| formula | space group | case | method | remark | result |
|---|---|---|---|---|---|
| P4 Ru6 Sc1 | P-6m2, hexagonal | structure optimized with r2SCAN | r2SCAN | - | ⟨vF⟩ 3.87 ×10⁵ m/s |
| otherwise H-passivated Ge(110) surface | - | reaction Si2H6(g) → SiH3* + SiH3* (dissociative adsorption) at two bonded surface atoms (bare Ge and bare Ge), surface supercell of 1.36 nm² | transition-state theory on HSE06-D3(BJ)//r²SCAN+rVV10 with a CCSD(T) cluster correction | r2SCAN+rVV10 missed its lab check on barriers | log₁₀ of the rate of crossing the barrier from the gas, per free site, in s⁻¹, at p = 1 Torr and T = 300 °C -3.3; log₁₀ of the rate of crossing the barrier from the gas, per free site, in s⁻¹, at p = 1 Torr and T = 400 °C -2.6; log₁₀ of the rate of crossing the barrier from the gas, per free site, in s⁻¹, at p = 1 Torr and T = 500 °C -2.0; log10 of the rate constant in s⁻¹ from the adsorbed state at 300 °C 3.5; log10 of the rate constant in s⁻¹ from the adsorbed state at 400 °C 4.7; log10 of the rate constant in s⁻¹ from the adsorbed state at 500 °C 5.6 |
| SiBCN (amorphous, 8 at% H, model formula Si28B24N54C8H10) | - | reaction Si-N + H2O → Si-OH + H-N of one molecule with one Si-N bond, attack on Si (linked to 3 N, 1 C) with N leaving (linked to 1 B, 2 Si, at 108° and 117° to the breaking bond), for one representative linkage of 1.72 Å | PBE0-D3(BJ) on r²SCAN+rVV10 geometries | barely checked against measurements; the glass is a bond-switching model; other bonds change too; this glass's gap and easiest reactions may be those of defects; probably about 0.2 eV too low, to judge by coupled cluster on molecules; includes the molecule's move from another atom, where it may react more easily; the attacked bond doesn't fully break | activation barrier ΔE‡ referenced to the molecule's most stable precursor state at the bond 1.43 eV |
| InGaZnO4 in a low-density amorphous state at 5.24 g/cm³ | - | H atom (neighbours Zn at 1.64 Å (which has 3 O), In at 1.96 Å (5 O); nearest O at 2.74 and 2.74 Å) at interstitial H (charge -1; as H on metal; nearest metals Zn at 1.6 Å, In at 2.0 Å, Ga at 2.9 Å, Ga at 3.1 Å and In at 3.3 Å) | HSE06 on r²SCAN geometries | such values missed their lab check, which had only other elements; a learned potential made the glass; usually not the lowest form at this charge | C_Q(²H) 0.065 MHz; asymmetry parameter η of the electric field gradient tensor 0.32 |
| substitutional N atom in the top layer of Rh(111) | - | off-site relaxation of N | rev-vdW-DF2 | this method missed its lab check on pure metals; metastable, as the impurity lies lower away from the site | ΔE for host + NH3(g) → host with N in place of one Rh + 3/2 H2(g) + Rh(s) 2.10 eV; solute segregation energy (zero at the corresponding site 4.3 Å deep, negative where this site is more stable) -1.61 eV |
| amorphous In-Ga-Zn-O (In:Ga:Zn = 4:2:3) | - | O atom (bonded to 1 In and 2 Ga; 2.86 Å from the defect) at an O vacancy holding one H (charge +1; as H on metal; the missing O was bonded to 1 In, 1 Ga and 2 Zn; nearest metals Zn at 1.9 Å, Zn at 2.0 Å, Ga at 2.9 Å, Ga at 3.0 Å and In at 3.7 Å) | r2SCAN | such values missed their lab check; a learned potential made the glass; includes a lasting rearrangement of the glass | ¹⁷O C_Q 4.79 MHz; asymmetry parameter η of the electric field gradient tensor 0.77 |
| interstitial fluorine in amorphous gallium zinc oxide (Ga:Zn = 1:5) | - | fluoride-type F with two Zn nearest neighbors (1.98, 2.05 Å), defect in the -1 state | r2SCAN | a learned potential made the glass | wavenumber of the highest harmonic normal mode of the defect in a frozen host 356 cm⁻¹; q_Bader of that F -0.80 e |
| gas-phase reaction Ga(NEt2) → GaH + EtN=CHMe | - | - | transition-state theory on r²SCAN-D4//PBE0-D3(BJ) | not checked against measurements; the saddle lies below the separated products | log10 of the high-pressure-limit rate constant in s⁻¹ at 200 °C 0.1; log10 of the high-pressure-limit rate constant in s⁻¹ at 300 °C 2.8; log10 of the high-pressure-limit rate constant in s⁻¹ at 400 °C 4.5 |
| rutile TiO2 with 1 Mg for Ti and 1 O vacancy in 8 formula units | - | lowest arrangement found, (110) film clamped to the lattice of RuO2, space group P1, the ideal rutile cell's axes a ≤ b, single domain at 0 K and fixed strain | LDA | the same calculation in r2SCAN+rVV10 missed its lab check; for one orientation of the dopants; the cell is polar, so this may be a frozen ferroelectric's response; r2SCAN+rVV10 missed a lab check of how strain shifts anatase's soft mode; undoped rutile TiO2 comes out much too soft | induced polarization along the film normal at E = 1 MV/cm (softer bias polarity) 7.75 μC/cm²; energy density ∫E dP on charging to 1 MV/cm in the softer of the two out-of-plane directions 3.94 J/cm³ |
| reaction Ta(NH3)Cp(CO)* → Ta(NH2)Cp(CO)* + H* on N-terminated ε-TaN(10-11) | - | - | harmonic transition-state theory on r²SCAN+rVV10//rev-vdW-DF2 | the same calculation in rev-vdW-DF2 missed its lab check on barriers; the barrier may be far too high, as the path may not begin at the reactant's lowest pose | log10 k_fwd (s⁻¹) at 200 °C 3.1; log10 k_fwd (s⁻¹) at 300 °C 4.9; log10 k_fwd (s⁻¹) at 400 °C 6.2; log10 of the reverse rate constant in s⁻¹ at 300 °C, per site at unit coverages -8.5 |
| Mo 4-atom cluster on α-cristobalite SiO2(101) with 4.9 F per square nanometre | - | lowest-lying isomer found, unreacted with the support | PBEsol | the same calculation in r2SCAN+rVV10 missed its lab check; rests on an intact structure that is metastable against reacting with the surface | Eb/n relative to isolated adatoms (positive = attractive) 3.48 eV; excess energy per atom relative to the bulk metal 3.58 eV; binding energy per atom relative to free atoms (positive = bound) 3.54 eV; E_frag (2 + 2 atoms, fragments adsorbed) 4.61 eV |
| reaction ZnH(SH)⁺(g) → Zn(SH)⁺(g) + H(g) | - | - | ωB97M-V//ωB97X-D3(BJ) | not checked against measurements | 0 K dissociation energy 1.91 eV |
| polar dissociation of an isolated CF3NF2 molecule to NF2CF2⁺ and F⁻ by electron impact | - | parent molecule: pentafluoromethylamine | r²SCAN-D4//ωB97X-D3(BJ) | not checked against measurements | minimum energy thermochemically required for the reaction at 0 K 10.67 eV |
| gas-phase reaction TaBr5 + H2O → TaBr4(OH) + HBr | - | - | CCSD(T)//PBE0-D3(BJ) | not checked against measurements | ΔH_298K for the reaction -5.2 kJ mol⁻¹ |
| Ti(CH3CH(CH3)O)(CH3C(CH3)O) adsorbed on Al-terminated γ-TiAl(110) | - | - | RPBE//rev-vdW-DF2 | the same calculation in rev-vdW-DF2 missed its lab check; may include the slab's own magnetism | formation energy referenced to solid Ti and gas-phase CH4, H2O and H2 3.57 eV |
| reaction Pt(CH3)3(Cp)* → Pt(CH2)(CH3)2(Cp)* + H* on Si-terminated PtSi(011) (axes b < a < c) | - | - | rev-vdW-DF2 | this method missed its lab check | barrier height from the adsorbed reactant to the transition state 1.14 eV; Ea,app (from the gas-phase reactant) 0.31 eV |
| amorphous In-Zn oxide (In:Zn = 1:3) | - | O atom (bonded to 1 In and 3 Zn; 3.49 Å from the defect) at an O vacancy (charge +2; the missing O was bonded to 1 In and 3 Zn; nearest metals Zn at 2.1 Å, In at 2.2 Å, Zn at 2.3 Å, Zn at 2.4 Å and In at 3.4 Å) | r2SCAN | such values missed their lab check; a learned potential made the glass; includes a lasting rearrangement of the glass | ¹⁷O C_Q 2.56 MHz; asymmetry parameter η of the electric field gradient tensor 0.54 |
| amorphous ternary oxide containing gallium and zinc in a mole ratio of 1 to 2 | - | O atom (bonded to 1 Ga and 3 Zn; 3.27 Å from the defect) at an O vacancy holding one H (charge +1; as H on metal; the missing O was bonded to 4 Zn; nearest metals Zn at 1.8 Å, Zn at 2.0 Å, Zn at 2.5 Å, Zn at 3.0 Å and Ga at 3.0 Å) | HSE06 on r²SCAN geometries | such values missed their lab check; a learned potential made the glass | ¹⁷O C_Q 3.04 MHz |
| TiAl3 | I4/mmm | Na on Ti's site | PBEsol on r²SCAN geometries | not checked against measurements | solution energy of Na relative to bulk Na and bulk Ti 2.89 eV |
| gaseous WF5Cl | - | name: chloropentafluorotungsten | PBE0-D3(BJ)//ωB97X-D3(BJ) | not checked against measurements | IP_vert 12.83 eV; IP_ad 11.61 eV; vertical electron affinity (VEA) 2.96 eV; AEA 3.31 eV; vertical photodetachment energy of the anion 3.77 eV |
| gas-phase dissociative electron attachment e⁻ + FeCp(OH) → FeCp + OH⁻ | - | - | PBE0-D3(BJ)//ωB97X-D3(BJ) | not checked against measurements; a ground state's spin is unsure | minimum energy thermochemically required for the reaction at 0 K 2.80 eV |
| diamond cubic Si | Fd-3m | H on Si's site, charge +1, H relaxed off the site, like an interstitial beside a vacancy, no free-carrier scattering | PBEsol (partly with r²SCAN force constants) + T-matrix and Boltzmann transport | the same calculation in r2SCAN missed its lab check on dopants that give free carriers; rough, as it's largely extrapolated to long waves; from a small supercell, whose images affect the defect strongly; rough, as an atom is too loosely held to be harmonic; sensitive to a small gap between the defect's levels | kL (300 K, defect conc. 1e21 cm⁻³) 7.11 W m-1 K-1 |
| clean Cu(111) | - | S atom (in CH3S; bonded to C, and to 2 Cu of the surface; one of 2 alike) of reacted Me2S2 (split into 2 × CH3S (on Cu)), θ = 1.14 nm⁻² | RPBE ΔSCF on r²SCAN+rVV10 geometries | not checked against measurements; other products may be lower | core-level S 2p3/2 binding-energy shift (relative to S bonded to C and S in gaseous Me2S2, after adding the adsorbate-free surface's work function) -2.76 eV |
| amorphous In-Ga-Zn-O (In:Ga:Zn = 5:1:6) | - | O atom (bonded to 4 Zn; 1.83 Å from the defect) at an O vacancy (charge +2; the missing O was bonded to 1 In and 3 Zn; nearest metals Zn at 1.8 Å, Zn at 2.4 Å, Zn at 2.5 Å, Zn at 2.9 Å and In at 3.2 Å) | LAK on r²SCAN geometries | such values missed their lab check; a learned potential made the glass | ¹⁷O C_Q -3.64 MHz |
| amorphous ternary oxide containing gallium and zinc in a mole ratio of 2 to 1 | - | O atom (bonded to 1 Ga and 3 Zn; 3.75 Å from the defect) at interstitial H (charge -1; as H on metal; nearest metals Zn at 1.7 Å, Zn at 1.8 Å, Zn at 1.9 Å, Ga at 3.1 Å and Ga at 3.5 Å) | r2SCAN | such values missed their lab check; a learned potential made the glass; usually not the lowest form at this charge; includes a lasting rearrangement of the glass | ¹⁷O C_Q 3.30 MHz; asymmetry parameter η of the electric field gradient tensor 0.31 |
| clean (110) surface of RuAl | - | surface Al atom (bonded to 6 Ru and 2 Al, and to O of the adsorbate; 0.1 Å above the adsorbate-free surface's top heavy atom) beside intact adsorbed HCOOH, θ = 1.00 nm⁻² | PBEsol ΔSCF on r²SCAN+rVV10 geometries | its lab check passed, but had no case like this; at best metastable, as a reacted form is lower | XPS chemical shift of Al 2p3/2 from the substrate component 0.65 eV |
| rearranged configuration of clean monoclinic HfO2(001) after HF adsorption at 17.1 molecules/nm² | - | reaction HF(g) → HF(surface, split or whole), cell area 1.05 nm² | r²SCAN+rVV10 | not checked against measurements; a rebuilt layer, which a real surface needn't reach | mean energy of reaction for building up this coverage from zero -1.55 eV; ΔEr averaged over the coverage interval starting at 11.4 nm⁻² and ending at this coverage -0.96 eV |
| gaseous NiCpH | - | name: (cyclopentadienyl)hydridonickel | ωB97X-D3(BJ) | - | zero-point energy 2.442 eV |
| step in which adsorbed Ta(CH3)3Cl2 and adsorbed SiH3 react to give adsorbed Ta(CH3)3Cl and adsorbed SiH3Cl on Si-terminated TaSi2(10-12) | - | - | harmonic transition-state theory on optB88-vdW//rev-vdW-DF2 | the same calculation in rev-vdW-DF2 missed its lab check on barriers; further bonds break past the saddle | log10(kf/s⁻¹) at 200 °C, per site at unit coverages -1.0; log10(kf/s⁻¹) at 300 °C, per site at unit coverages 1.6; log10(kf/s⁻¹) at 400 °C, per site at unit coverages 3.4; log10 of the reverse rate constant in s⁻¹ at 300 °C, per site at unit coverages 3.3 |
| Ir substituting for Cu in amorphous Cu50Ta50 | - | mean value over the sites sampled | RPBE on r²SCAN geometries | the same calculation in r2SCAN missed its lab check; a learned potential made the glass; only 2 sites gave a value; sites were chosen for an easy hop of the host's atom | vacancy-mechanism activation energy referenced to Cu self-diffusion, ΔEm − Eb with Eb positive for attraction 0.16 eV |
| Si0.5Ge0.5(100)-(2×1), with one Cl on each dimer atom | - | etch step (*Ge)SiCl3 → *GeCl + SiCl2(g) (SiCl2 leaving; once the site has reacted with 2 Cl2), at the Si that starts bonded to Cl at 2.07, Cl at 2.07, Cl at 2.08, Cl at 2.69 and Ge at 2.55 Å, whose 2.07 Å bond breaks, whose 2.55 Å bond breaks, 1.22 nm² cell | rev-vdW-DF2//r²SCAN+rVV10 | r2SCAN+rVV10 missed its lab check on desorption; includes the strain of a crowded layer; may include the relief of strain in an etched pit; one random arrangement of the alloy; other bonds change too | ΔE for the reaction giving separated products 1.08 eV; E_des of the gaseous product 0.43 eV |
| perovskite SrTiO3 with 1 Zr for Ti in 4 formula units | - | (001) film at +3% biaxial strain, space group P1, pseudocubic axes a ≤ b | PBEsol | not checked against measurements; for one orientation of the dopants; the cell is polar, so this may be a frozen ferroelectric's response; omits the quantum motion that keeps real SrTiO3 non-polar; includes local shifts around the defects | P_ion (formal charges) 29.1 μC/cm² |